{"compound": "B3 H12 Rb1 Sr1", "space_group": "Pna21, orthorhombic", "method": "HSE06", "ε_inf": 2.45, "optical refractive index": 1.57, "linear birefringence": 0.003, "reflectivity below the band gap": 0.049, "electronic dipole polarizability [Å³ per formula unit]": 14.9}
{"compound": "Ba1 O10 Si3 Y2", "space_group": "P21/m, monoclinic", "system": "hole carriers", "method": "r²SCAN + spin-orbit coupling", "remark": "The holes are so heavy that they may hop rather than move in bands, which the calculation assumes", "Seebeck coefficient S at T = 900 K and doping concentration 1e+18 cm⁻³ [uV/K]": 826, "Seebeck coefficient S at T = 900 K and doping concentration 1e+19 cm⁻³ [uV/K]": 628, "Seebeck coefficient S at T = 900 K and doping concentration 1e+20 cm⁻³ [uV/K]": 430, "Seebeck coefficient S at T = 900 K and doping concentration 1e+21 cm⁻³ [uV/K]": 232}
{"compound": "Cu2 S1 Se1 Te1 Zr1", "space_group": "C2/m, monoclinic", "method": "r²SCAN", "avg. on-site spring constant k of Cu [N/m]": 72, "avg. on-site spring constant k of Zr [N/m]": 185, "avg. on-site spring constant k of Te [N/m]": 120, "avg. on-site spring constant k of Se [N/m]": 119, "avg. on-site spring constant k of S [N/m]": 146}
{"compound": "Mn1 S5 Sr2 Zr1", "space_group": "Cmc21, orthorhombic", "method": "r²SCAN", "NN Mn–S separation [angstrom]": 2.32, "NN Zr–S separation [angstrom]": 2.50, "NN Sr–S separation [angstrom]": 2.94}
{"compound": "breyite (CaSiO3)", "method": "r²SCAN", "ε_inf": 2.80, "ionic dielectric constant ε_ion": 5.82, "optical refractive index": 1.67, "linear birefringence": 0.031, "reflectivity below the band gap": 0.063, "electronic dipole polarizability [Å³ per formula unit]": 5.61, "expt.": "refractive index 1.632 (wollastonite, at 589 nm, single listed value), size of the birefringence 0.014 (wollastonite, triclinic, at 589 nm, natural mineral)"}
{"compound": "ordered Mg0.25Hg0.75Se", "space_group": "I-42m, tetragonal", "system": "hole carriers", "method": "HSE06 + spin-orbit coupling", "Seebeck coefficient S at T = 600 K and doping concentration 1e+18 cm⁻³ [uV/K]": 605, "Seebeck coefficient S at T = 600 K and doping concentration 1e+19 cm⁻³ [uV/K]": 411, "Seebeck coefficient S at T = 600 K and doping concentration 1e+20 cm⁻³ [uV/K]": 224, "Seebeck coefficient S at T = 600 K and doping concentration 1e+21 cm⁻³ [uV/K]": 92}
{"compound": "Y2MgPdO6", "space_group": "P21/c", "system": "electrons", "method": "r²SCAN + spin-orbit coupling", "Seebeck coefficient S at T = 300 K and doping concentration 1e+18 cm⁻³ [uV/K]": -705, "Seebeck coefficient S at T = 300 K and doping concentration 1e+19 cm⁻³ [uV/K]": -507, "Seebeck coefficient S at T = 300 K and doping concentration 1e+20 cm⁻³ [uV/K]": -311, "Seebeck coefficient S at T = 300 K and doping concentration 1e+21 cm⁻³ [uV/K]": -131}
{"compound": "SrNbO3", "space_group": "Pnma", "method": "r²SCAN", "Sr phonon band center [cm⁻¹]": 110, "Nb phonon band center [cm⁻¹]": 253, "O phonon band center [cm⁻¹]": 399}
{"compound": "In1 Pb8 Rb5", "space_group": "R-3m, rhombohedral", "system": "hole carriers", "method": "r²SCAN + spin-orbit coupling", "remark": "The undoped crystal's own electrons and holes change the coefficient by 10 μV/K or more up to 10¹⁹ per cm³ at 600 K and up to 10²⁰ at 900 K, and the second set's often at heavier doping and lower temperature too. Those values hang on the gap, and on giving electrons and holes the same relaxation time. r2SCAN usually makes a gap too narrow. HSE06 gives these bands a gap of 0.51 eV", "Seebeck coefficient S at T = 600 K and doping concentration 1e+18 cm⁻³ [uV/K]": 44, "Seebeck coefficient S at T = 600 K and doping concentration 1e+19 cm⁻³ [uV/K]": 343, "Seebeck coefficient S at T = 600 K and doping concentration 1e+20 cm⁻³ [uV/K]": 248, "Seebeck coefficient S at T = 600 K and doping concentration 1e+21 cm⁻³ [uV/K]": 59}
{"compound": "CuZnF6", "space_group": "R-3", "method": "r²SCAN", "first moment of the normalized phonon density of states [cm⁻¹]": 277, "Debye temperature θD from the average phonon frequency [K]": 532, "max. phononic bandgap width [cm⁻¹]": 0, "vibrational energy at 0 K [meV atom⁻¹]": 51.5, "cv at 298 K [J g⁻¹ K⁻¹]": 0.694}
{"compound": "O5 V1 Y2", "space_group": "C2/c, monoclinic", "system": "Y 3d5/2 core-level photoemission", "method": "r²SCAN+U", "binding energy with respect to the top of the valence band [eV]": 157.56}
{"compound": "Ag1 O4 Te1", "space_group": "P21/c, monoclinic", "method": "r²SCAN", "avg. on-site spring constant k of Ag [N/m]": 178, "avg. on-site spring constant k of Te [N/m]": 601, "avg. on-site spring constant k of O [N/m]": 209}